Simulation summary

Within r2SCAN+rVV10, a Se vacancy with one H atom added, near the a-Al₂O₃/ML-WSe₂ interface (distance to interface 1 = 1.6 Å, in 1L-WSe₂) (remark: one site in one model; includes a wider rearrangement of the stack; the passivant doesn't stay bonded at the defect; the defect moves or rebonds away from this site; its depth differs with its charge; not checked against measurements) is found to have a binding energy (positive if bound) relative to interstitial H 0.4 Å into the amorphous Al2O3 (Fermi level at the VBM of monolayer WSe2) of 0.17 eV and a binding energy (positive if bound) relative to interstitial H 0.4 Å into the amorphous Al2O3 (Fermi level at mid-gap of monolayer WSe2) of 0.17 eV.